According to LAK on r2SCAN geometries, a Ga atom (bonded to 4 O; 3.22 Å from the defect) at an O vacancy holding one H (charge +1; as H on metal; the missing O was bonded to 3 Ga; nearest metals Ga at 1.7 Å, Ga at 1.9 Å, Ga at 2.8 Å, Ga at 2.9 Å and Ga at 3.2 Å) in amorphous Ga2O3 (remark: such values missed their lab check; a learned potential made the glass) has a nuclear quadrupole coupling constant C_Q of ⁷¹Ga of 17.5 MHz.
At the LAK on r2SCAN geometries level, a Ga atom (bonded to 4 O; 3.94 Å from the defect) at an O vacancy holding two H (charge +2; as one H on metal and a hydroxyl; the missing O was bonded to 3 Ga; nearest metals Ga at 1.9 Å, Ga at 1.9 Å, Ga at 3.1 Å, Ga at 3.8 Å and Ga at 3.9 Å) in amorphous oxide of In and Ga in the atomic ratio 1:5 (remark: such values missed their lab check; a learned potential made the glass) shows a nuclear quadrupole coupling constant C_Q of ⁷¹Ga of -15.0 MHz.
According to HSE06 on r2SCAN geometries, a Ga atom (bonded to 5 O; 3.25 Å from the defect) at interstitial H (charge -1; as H on metal; nearest metals Ga at 1.7 Å, In at 2.1 Å, In at 2.1 Å, In at 2.9 Å and Ga at 3.2 Å) in amorphous In-Ga-Zn oxide (In:Ga:Zn = 3:2:1) (remark: such values missed their lab check; a learned potential made the glass; usually not the lowest form at this charge) has a nuclear quadrupole coupling constant C_Q of ⁷¹Ga of 18.7 MHz.
According to r2SCAN, a Ga atom (neighbours O at 1.86, 1.89, 1.98 and 2.07 Å; H at 1.65 Å; nearest metal Zn at 3.01 Å; 1.65 Å from the defect) at an O vacancy with one H 3.3 Å away (charge -1; as H on metal; the missing O was bonded to 2 Ga and 1 Zn; the metals nearest to the vacant site are In at 1.5 Å, Ga at 1.8 Å, Zn at 2.1 Å, In at 3.2 Å and Ga at 3.3 Å) in amorphous In-Ga-Zn-O (In:Ga:Zn = 1:2:1) (remark: such values missed their lab check; a learned potential made the glass; metals trap two of the electrons, and in HSE06 such forms are almost never as stable as charge +1) has a nuclear quadrupole coupling constant C_Q of ⁷¹Ga of -19.5 MHz and an EFG asymmetry parameter η of 0.63.
At the LAK on r2SCAN geometries level, a Ga atom (bonded to 5 O at 1.85 to 2.17 Å) in amorphous In-Ga-Zn-O (In:Ga:Zn = 1:4:1) (defect-free, quenched sample 6) (remark: such values missed their lab check; a learned potential made the glass) shows a nuclear quadrupole coupling constant C_Q of ⁷¹Ga of -30.8 MHz.
At the LAK on r2SCAN geometries level, a Ga atom (bonded to 5 O at 1.85 to 1.99 Å) in amorphous oxide of Ga and Zn in the atomic ratio 1:1 (defect-free, quenched sample 3) (remark: such values missed their lab check; a learned potential made the glass) shows a nuclear quadrupole coupling constant C_Q of ⁷¹Ga of -8.2 MHz.
According to HSE06 on r2SCAN geometries, a Ga atom (neighbours O at 1.87, 1.89, 1.95 and 2.12 Å; H at 1.73 Å; nearest metal Zn at 2.69 Å; 1.73 Å from the defect) at an O vacancy holding one H (charge +1; as H on metal; the missing O was bonded to 2 Ga and 1 Zn; nearest metals Zn at 1.9 Å, Ga at 2.0 Å, Ga at 2.4 Å, Zn at 3.2 Å and Ga at 3.3 Å) in amorphous oxide of Ga and Zn in the atomic ratio 1:2 (remark: such values missed their lab check; a learned potential made the glass) has a nuclear quadrupole coupling constant C_Q of ⁷¹Ga of -25.9 MHz and an EFG asymmetry parameter η of 0.48.
At the HSE06 on r2SCAN geometries level, a Ga atom (bonded to 4 O; 3.66 Å from the defect) at an O vacancy with one H 2.2 Å away (charge -1; as H on metal; the missing O was bonded to 3 Ga; the metals nearest to the vacant site are Ga at 1.6 Å, Ga at 1.6 Å, Ga at 2.5 Å, Ga at 3.2 Å and Ga at 3.3 Å) in amorphous In-Ga-Zn-O (In:Ga:Zn = 1:3:2) (remark: such values missed their lab check; a learned potential made the glass; metals trap two of the electrons, and in HSE06 such forms are almost never as stable as charge +1) shows a nuclear quadrupole coupling constant C_Q of ⁷¹Ga of 28.9 MHz.
At the r2SCAN level, a Ga atom (bonded to 4 O; 3.26 Å from the defect) at interstitial H (charge -1; as H on metal; nearest metals In at 1.8 Å, In at 2.2 Å, Zn at 2.4 Å, Ga at 3.1 Å and Ga at 3.3 Å) in non-crystalline InGaZnO$_{4}$ (remark: such values missed their lab check; a learned potential made the glass; usually not the lowest form at this charge; includes a lasting rearrangement of the glass) shows a nuclear quadrupole coupling constant C_Q of ⁷¹Ga of 16.7 MHz and an EFG asymmetry parameter η of 0.86.
According to r2SCAN with semicore states, a Ga atom (bonded to 4 O at 1.81 to 1.85 Å) in amorphous oxide of Ga and Zn in the atomic ratio 5:1 (defect-free, quenched sample 5) (remark: such values missed their lab check; a learned potential made the glass) has a nuclear quadrupole coupling constant C_Q of ⁷¹Ga of 14.8 MHz.
According to HSE06 on r2SCAN geometries, a Ga atom (bonded to 4 O; 3.56 Å from the defect) at interstitial H (charge +1; as a hydroxyl; nearest metals Ga at 2.6 Å, In at 2.7 Å, In at 2.7 Å, Zn at 3.2 Å and Ga at 3.2 Å) in amorphous In-Ga-Zn oxide (In:Ga:Zn = 2:3:1) (remark: such values missed their lab check; a learned potential made the glass; includes a lasting rearrangement of the glass) has a nuclear quadrupole coupling constant C_Q of ⁷¹Ga of 24.4 MHz.
At the LAK on r2SCAN geometries level, a Ga atom (bonded to 4 O at 1.83 to 1.95 Å) in amorphous oxide of In and Ga in the atomic ratio 2:1 (defect-free, quenched sample 7) (remark: such values missed their lab check; a learned potential made the glass) shows a nuclear quadrupole coupling constant C_Q of ⁷¹Ga of 27.4 MHz.